DFT results

At the ωB97M-V//ωB97X-D3(BJ) level, gaseous InH2(NiPr2) (name: (diisopropylamido)dihydridoindium) shows a cation energy change on optimisation from the neutral molecule's geometry of -0.55 eV.
At the DFT (LDA) level, w-GaN:Sc with Sc at 41.7% of cation sites ((0001) film, biaxial strain ε = -1%, one quasi-random cation arrangement in a Ga28Sc20N48 cell) (remark: the same calculation in r2SCAN+rVV10 missed its lab check) shows an ε_xx^∞ (x ⊥ c) of 6.22 and an ε_zz^∞ (z ∥ c) of 6.45.
According to r2SCAN+rVV10, the polar Pca2₁ phase of ZrO2 with 6.25 cat.% Ge (film constrained in plane to the (111) net of the polar phase, biaxially strained by 0%, own lowest-energy orientation, alloy modeled by one Zr30Ge2O64 SQS) has an ECN of Ge of 5.5, a mean bond length at Ge sites of 1.913 Å, an ECN of Zr of 6.5, a mean bond length at Zr sites of 2.134 Å, an ECN of O of 3.2 and a mean bond length at O sites of 2.114 Å.
According to hybrid DFT (HSE06), a Si vacancy near the interface of SiO2 on Si(001) under 1.5% biaxial tension (2.1 Å into Si from interface 1, 4-fold Si-coordinated site) (remark: one site in one model; a metastable level; the defect moves or rebonds away from this site; includes a wider rearrangement of the stack; this method missed its lab check) has a (+1/0) charge transition level above the VBM of amorphous SiO2 of 3.57 eV and an E_C − E_t (+1/0, a-SiO2) of 3.90 eV.
According to r2SCAN with HSE06 band edges, substitutional Be on the In site in bixbyite In2O3 (space group Ia-3) (at the 24d position, 6 × O at ⟨d⟩ = 2.19 Å, all Δμ = 0 relative to the elements) (remark: not checked against measurements) has an energy of defect formation with the Fermi level at the gap centre of 1.56 eV and a favoured charge state with the Fermi energy at the middle of the band gap of 1 e.
At the RPBE level, Ag at the fcc Cu Σ7(111) twist grain boundary (one impurity atom per 1.16 nm²) (remark: the same calculation in r2SCAN missed its lab check) shows an E_seg at the most favorable segregation site, relative to a substitutional site in bulk Cu (negative if bound) of -0.14 eV.
According to LAK, ZrCoP (space group Pnma) (r2SCAN structure, axes b < a < c) has a resistivity–mean free path product for transport along a, constant-λ approximation of 174 ×10⁻¹⁶ Ω m², a ρ₀λ product along b (constant mean free path approximation) of 87.7 ×10⁻¹⁶ Ω m², a c-axis ρ₀λ figure of merit in the constant-mean-free-path approximation of 123 ×10⁻¹⁶ Ω m² and a resistivity-mean free path product ρλ in the constant-λ approximation (from the orientationally averaged conductivity) of 119 ×10⁻¹⁶ Ω m².
At the scalar-relativistic r2SCAN level, a two-atom system of uncharged Cs and Bi in free space (lowest-energy state found, separate α and β spatial orbitals) shows a number of spin-up minus spin-down electrons with the atoms 0.4 Å apart of 0.00, a number of spin-up minus spin-down electrons with the atoms 0.45 Å apart of 0.00, a number of spin-up minus spin-down electrons with the atoms 0.5 Å apart of 0.00, a number of spin-up minus spin-down electrons with the atoms 0.6 Å apart of 0.00, a number of spin-up minus spin-down electrons with the atoms 0.8 Å apart of 2 and a number of spin-up minus spin-down electrons with the atoms 0.9 Å apart of 4.
At the B2GP-PLYP-D3(BJ)//ωB97X-D3(BJ) level, gaseous Zr(NH2) (name: amidozirconium) (remark: not checked against measurements; spin-contaminated; not a one-electron transition, so may not be a spectrum's first strong band) shows a vertical electron detachment energy of the anion of 0.48 eV.
At the DFT (r2SCAN) level, an O atom (bonded to 3 In and 1 Zn at 2.00 to 2.20 Å) in a-InGaZnO4 obtained at a quenching rate of 270 K ps⁻¹ (melt-quench model no. 3, without defects) (remark: such values missed their lab check; a learned potential made the glass) shows a nuclear quadrupole coupling constant C_Q of ¹⁷O of 3.33 MHz and an EFG asymmetry parameter η of 0.70.
At the RPBE//rev-vdW-DF2 level, the surface reaction HCOOH(ads) → COOH(ads) + H(ads) on Cp-covered Mo(110) (2.3 Cp nm⁻²) (surface cell area 1.75 nm²) (remark: the clean surface's cell may differ in width) shows a change in apparent activation energy relative to the clean surface, both measured from the gas phase of 0.24 eV.
At the ωB97M-V//ωB97X-D3(BJ) level, gaseous WH (name: tungsten monohydride) shows a lowest-energy spin multiplicity of 6.
According to DFT (r2SCAN), a Ta interstitial defect in monoclinic HfO2 (total magnetic moment 0 μB for q = +5 and 1 μB for q = +4) (remark: the same atoms are lower as another defect; an unsure charge correction; the host also self-traps holes; such barriers missed their lab check, and real ones can be far lower) has a classical barrier for hole capture at charge state +4 (configuration-coordinate diagram) of 0.12 eV and an E_b (Marcus), hole capture, q = +4 of 0.11 eV.
At the one-shot HSE06 on r2SCAN+rVV10 orbitals and geometries level, a free-standing (10-10) film of 6 cation layers cut from wurtzite (P63mc) GaN (at -2% biaxial strain, bare) (remark: not checked against measurements) shows a γ_surf (mean of both faces, relative to the equally strained crystal) of 1.93 J/m², an energy relative to the bulk wurtzite (P63mc) phase without strain of 340.7 meV per cation and an energy of the equally strained crystal that it was cut from relative to the bulk wurtzite (P63mc) phase without strain of 21.7 meV per cation.
According to DFT (r2SCAN), substitutional C on the O site in rhombohedral YOF (space group R-3m) has a nearest-neighbor C-O distance (charge state +1) of 1.45 Å and an off-center displacement of C (charge state +1) of 0.39 Å.
At the r2SCAN-D4//ωB97X-D3(BJ) level, dissociative electron attachment to gas-phase WI2 yielding WI⁻ + I (remark: not checked against measurements; includes a large, rough spin-orbit shift; a ground state's spin is unsure) shows a thermodynamic threshold (T = 0 K) of 1.80 eV.
According to DFT (r2SCAN), the MnP-type NiSi(010) / 7 C atoms per nm² / MnP-type NiSi(010) junction (listed from the bottom up, close-packed rows parallel) (remark: an idealized interface; a lower structure may exist) has a Bader net charge per nm² of interface, C of -17.4 e/nm².
According to DFT (r2SCAN), an H atom (of a hydroxyl; nearest O at 0.969 and 2.13 Å; its O has Ga at 1.86 Å (which has 4 O), Zn at 2.02 Å (5 O)) at interstitial H (charge +1; as a hydroxyl; nearest metals Ga at 2.3 Å, Zn at 2.5 Å, Ga at 2.5 Å, Ga at 2.5 Å and Zn at 2.8 Å) in amorphous multicomponent oxide with In, Ga and Zn cations in a mole ratio of 1:4:1 (remark: such values missed their lab check, which had only other elements; a learned potential made the glass) has a quadrupolar coupling C_Q(²H) of 0.286 MHz and an EFG asymmetry parameter η of 0.06.
At the PBEsol + Boltzmann transport with a constant mean free path level, ScRh3Si7 (space group R-3c) (after r2SCAN structural relaxation) (remark: not checked against measurements) shows a transverse orbital magnetoresistance Δρ/ρ at Bλ = 100 T nm (averaged over three axes) of 1.2 %, a transverse orbital magnetoresistance Δρ/ρ at Bλ = 1000 T nm (averaged over three axes) of 59 %, a relative resistivity change from orbital motion in a longitudinal magnetic field, averaged over three axes at Bℓ = 100 T nm of 0.54 % and a relative resistivity change from orbital motion in a longitudinal magnetic field, averaged over three axes at Bℓ = 1000 T nm of 17 %.
At the PBEsol on r2SCAN geometries level, iridium interstitial in amorphous Ta50N32O18 (largest-void insertion with ionic relaxation, mean of the per-site values) (remark: the same calculation in r2SCAN missed its lab check; a learned potential made the glass; the glass settled further at some sites; single hops understate the barrier to diffusion) shows a lowest barrier for a single hop of 1.67 eV and a transition-state solution energy for the easiest hop, relative to bulk iridium of 2.47 eV.
According to transition-state theory on rev-vdW-DF2//r2SCAN+rVV10, H2O adsorbed on a full inhibitor layer of acetic acid (bound by AcOH + OH* → C2H3O2* + H2O; 5.4 per nm²) on a-Al2O3 with an OH site density of 7.2 sites/nm² (1.11 nm² supercell) (remark: r2SCAN+rVV10 missed its lab check on layers' densities and losses; one patch of a glass that a learned potential made; the slab has a lower form) has an Arrhenius E_des for intact molecular desorption at 250 °C of 0.83 eV, a log10[k_des,mol (s⁻¹)] at 150 °C of 7.5, a log10[k_des,mol (s⁻¹)] at 250 °C of 9.4, a log10[k_des,mol (s⁻¹)] at 350 °C of 10.7 and a log10[k_des,mol (s⁻¹)] at 450 °C of 11.6.
At the RPBE level, Si segregant at the Ti-terminated Rh(111)/TiN(111) coincidence interface (1.00 nm² of interface per solute atom, surface cell ratio 16:13, relative rotation 13.9°, residual TiN strain -0.4% / -0.4%) (remark: the same calculation in r2SCAN missed its lab check; an idealized interface, with no sites tried inside the TiN; the conductor would break within itself first) shows a free-surface minus interface segregation energy per solute atom (Rice-Wang, negative = embrittling), with the solute on the TiN fracture surface of 0.85 eV.
At the binary-encounter-Bethe (BEB) theory on Hartree-Fock orbitals with an ωB97M-V threshold level, gaseous IrCp(C2Me2) (name: (2-butyne)(cyclopentadienyl)iridium) (remark: not checked against measurements; Hartree-Fock's electronic state may differ from DFT's) shows a σ_ion (total, electron impact, 8 eV) of 0.111 Å², a σ_ion (total, electron impact, 10 eV) of 0.923 Å², a σ_ion (total, electron impact, 12 eV) of 2.51 Å², a σ_ion (total, electron impact, 15 eV) of 5.21 Å², a σ_ion (total, electron impact, 20 eV) of 10.8 Å² and a σ_ion (total, electron impact, 30 eV) of 18.9 Å².
According to DFT (PBEsol), the coincidence interface of Rh(111) with O-terminated α-quartz SiO2(0001) (13:4 lattice match, 13.9° rotation, strains of -1.5% and -1.5% in SiO2) (remark: the same calculation in r2SCAN missed its lab check; an idealized interface; the bare oxygen-rich face may have a lower form; the clean interface may be only metastable) has an adhesion work of 3.47 J/m².